Calculated properties

Crystal  Symmetry  Method  Remark  B/G  v_l [km s⁻¹]  Transverse sound velocity [km s⁻¹]  Debye sound velocity v_D [km s⁻¹]  Debye temperature [K]  Minimum lattice thermal conductivity [W/(m·K)]
Hf3Zr3In2  Pmmm  r2SCAN  metallic, and in good metals electrons carry most of the heat  1.74  4.33  2.47  2.75  292  0.66
Zn(C2NF3)2(AsF6)2  P21/c  r²SCAN+rVV10  -  2.42  2.92  1.51  1.69  213  0.60
EuPSe3  P21/c  r²SCAN+rVV10  -  1.96  3.33  1.83  2.04  206  0.45
MgIrAsO6  P-31c  r2SCAN  -  1.89  6.04  3.37  3.75  509  1.5
RbReO4  I41/a  r2SCAN  -  2.11  2.72  1.47  1.64  183  0.45
Sc4Sb2N  I4/mmm  r2SCAN  metallic, and in good metals electrons carry most of the heat  1.94  5.49  3.03  3.38  370  0.87
CuAsO4  C2/m  r²SCAN+rVV10  -  1.78  5.21  2.95  3.28  447  1.3
HfTaAl6  P4/mmm  r2SCAN  metallic, and in good metals electrons carry most of the heat  1.19  6.38  4.02  4.42  519  1.2
C13H17BCl2N2  Cc  r²SCAN+rVV10  -  2.55  3.42  1.73  1.94  272  0.84
C6H16BrN  P21  r²SCAN+rVV10  -  2.21  3.53  1.87  2.09  302  0.95
LuPtP  P-6m2  r2SCAN  metallic, and in good metals electrons carry most of the heat  2.98  4.13  1.99  2.23  253  0.65
La2RuIr3Ga4  P-4m2  r2SCAN  metallic, and in good metals electrons carry most of the heat  4.15  4.10  1.75  1.98  221  0.59
ZnSnSi2O6  C2/c  r2SCAN  -  1.81  5.74  3.24  3.60  453  1.2
BiIn2S4  P4/nnc  r²SCAN+rVV10  -  1.52  2.94  1.74  1.93  191  0.40
La2MnZrS6  P21/c  r2SCAN  -  2.22  5.16  2.74  3.06  322  0.74
Ca4PdN  C2/c  r2SCAN  metallic, and in good metals electrons carry most of the heat  1.98  4.77  2.62  2.92  296  0.65
BaCrTeO6  C2  r2SCAN  -  2.63  5.39  2.70  3.03  368  1.0
LiLuW2O8  P2/c  r2SCAN  -  2.25  4.59  2.42  2.71  354  1.0
BiCuNiO4  Imma  r²SCAN+U  -  2.50  5.12  2.62  2.93  379  1.1
SrPt(PO4)2  C2/c  r2SCAN  -  1.83  5.27  2.96  3.29  419  1.1
C2H6Br2S  P21/c  r²SCAN+rVV10  -  2.16  2.71  1.45  1.62  202  0.55
IrZn  C2/m  r2SCAN  metallic, and in good metals electrons carry most of the heat  2.53  4.62  2.35  2.63  326  0.90
Al2Ge2O7  P21/c  r2SCAN  -  1.93  7.37  4.08  4.55  602  1.7
Sr5Pd2Bi5  C2/m  r²SCAN+rVV10  metallic, and in good metals electrons carry most of the heat  1.91  3.14  1.74  1.94  183  0.37